Calculated properties

When Sn substituting for Sc in a sheet of ScNbSe2Te2 (25% Sn) is calculated with PBE, the workfunction is 5.11 eV.